DFT results

am-InGaZnO4, O atom (bonded to 1 In, 1 Ga and 1 Zn; 3.08 Å from the defect) at an O vacancy holding one H (charge -1; as H on metal; the missing O was bonded to 2 In, 1 Ga and 1 Zn; nearest metals In at 1.6 Å, In at 2.0 Å, Zn at 2.2 Å, Ga at 3.3 Å and Ga at 3.4 Å) by HSE06 on r2SCAN geometries (remark: such values missed their lab check; a learned potential made the glass; metals trap two of the electrons, and in HSE06 such forms are almost never as stable as charge +1) → ¹⁷O NMR quadrupolar coupling parameter C_Q 4.96 MHz